Computed values

Formula; System; Theory; Quadrupole coupling eQVzz/h of ¹⁷O [MHz]; Net spin on the atom (in its Voronoi cell) [electrons]
α-Al2O3; defect pair of a calcium substitutional on aluminum and a lanthanum substitutional on aluminum, charge 0, spin 1/2, about C1 symmetry, nucleus: O with 2 Al at 1.87 to 1.92 Å, 1 O at 2.14 Å, 1 La at 2.18 Å and 1 Ca at 2.24 Å, 2.14 Å from the atom with the most spin; r2SCAN on HSE06 geometries; -6.15; 0.384